Simulation summary

formula & symmetry & functional & remark & calculated band gap [eV] \\
\hline
cesium palladium antimonide (Cs2PdSb2) & Cmcm & HSE06 hybrid DFT & - & 0.00 \\
intermetallic CeNiGa & Pnma & r2SCAN meta-GGA & - & 0.00 \\
K2HfSi3O9 & P63/m & HSE06 hybrid DFT & - & 6.58 \\
thallium strontium niobium oxide (TlSr2Nb3O10) & P4/mmm & DD-r2SCANH with spin-orbit coupling & - & 3.57 \\
Bi7CuIn4Ta3ReO28 & P1 & HSE06 hybrid DFT & - & 1.62 \\
thallium aluminum oxide (TlAlO3) & Pnma & HSE06 hybrid DFT & - & 2.10 \\
lithium boride (LiB) & P63/mmc & HSE06 hybrid DFT & - & 0.00 \\
intermetallic Pt6CuGa & Fm-3m & r2SCAN meta-GGA & - & 0.00 \\
Li2ScO2F & Pmmn & r2SCAN meta-GGA & - & 4.95 \\
lithium lutetium copper selenide (LiLu2CuSe4) & P21/c & r2SCAN meta-GGA & - & 1.85 \\
scandium rhodium telluride (ScRhTe) & P63mc & HSE06 hybrid DFT & - & 0.54 \\
dysprosium gallium oxide (Dy3GaO6) & Cmc21 & HSE06 hybrid DFT & 4f levels left out & 5.33 \\
Tl8Al4Si2Te3Se11 & P1 & HSE06 hybrid DFT & - & 2.23 \\
bismuth hafnium oxide (BiHf23O48) & F222 & HSE06 hybrid DFT & - & 1.87 \\
AuVO4 & C2/c & HSE06 hybrid DFT & - & 3.09 \\
calcium lead oxide (CaPbO2) & C2/c & r2SCAN meta-GGA & - & 1.56 \\